Computed values

ordered Mg0.6Hg0.4Se (I-4m2, No. 119) by MS1 (remark: doubtful: it includes the strain energy of another functional's geometry) -> energy of formation -0.90 eV/atom
Au2PdF5 (C2/m, No. 12), [100] axis strained uniaxially by +2% by r²SCAN+D3(BJ) -> volume 15.3 Å³/atom